{"formula": "Ni₃In₇", "sg": "Im3̄m, cubic", "xc": "Boltzmann equation in r2SCAN", "wave-like tunneling fraction of the lattice thermal conductivity at 300 K from the Boltzmann transport equation with r2SCAN [%]": 11.95, "average phonon linewidth-to-frequency ratio at 300 K from the Boltzmann transport equation with r2SCAN [%]": 3.82}
{"formula": "K2NiF4-type dicalcium silicate", "xc": "hybrid DFT (HSE06)", "a-axis lattice thermal conductivity at 300 K (BTE, HSE06) [W m-1 K-1]": 16.85, "BTE-calculated LTC along the b axis at 300 K using HSE06 [W m-1 K-1]": 16.85, "phonon thermal conductivity along c at 300 K from Boltzmann transport calculations with the HSE06 hybrid functional [W m-1 K-1]": 12.28, "cutoff MFP giving half of the total lattice thermal conductivity at 300 K by the BTE with the HSE06 hybrid functional [nm]": 32.6, "direction-averaged LTC in the isotopically pure limit at 300 K (phonon BTE at the HSE06 level) [W m-1 K-1]": 15.52, "relative contribution of four-phonon processes to the scattering of heat-carrying modes at 300 K, from the Boltzmann transport equation with HSE06 [%]": 7.8}
{"formula": "FeAl3Si2", "sg": "I4cm", "case": "(100) surface, no spin", "xc": "DFT (r2SCAN)", "surface formation energy [J/m^2]": 1.40}
{"formula": "MnVO₄(1 1 1) surface", "sg": "Cmcm, orthorhombic", "xc": "DFT (r2SCAN)", "remark": "may be polar", "surface formation energy [J/m^2]": 0.64}
{"formula": "CaSc2Te4", "sg": "P2/m", "xc": "AMSET without the carriers' screening of phonons (r2SCAN's bands fitted to HSE06's, with spin-orbit coupling)", "AMSET hole drift mobility at T = 300 K [cm²/(V s)]": 136, "p-type PF_max (AMSET, 300 K) [μW/(cm K²)]": 3.2, "thermoelectric power from AMSET for 10¹⁹ holes/cm³ at 300 K [μV K⁻¹]": 150, "peak p-type ZT at 300 K with an assumed lattice thermal conductivity": 0.09, "μ_h (AMSET, 300 K, second-best axis) [cm²/(V s)]": 171, "polar optical phonon scattering rate of holes in the pure crystal at 300 K [per ps]": 48.5}
{"formula": "Mg₈ZnN₆", "sg": "P6₃/mcm, hexagonal", "xc": "hybrid DFT (HSE06)", "enthalpy of formation [eV/atom]": -0.65}
{"formula": "TiSn₃O₈", "sg": "Immm, orthorhombic", "xc": "DD-r2SCANH with spin-orbit coupling", "energy by which the lowest direct gap exceeds the band gap with the DD-r2SCANH functional [eV]": 0.04}
{"formula": "SrWN₃", "sg": "P2₁/c, monoclinic", "xc": "DFT (r2SCAN)", "enthalpy of formation [eV/atom]": -0.79}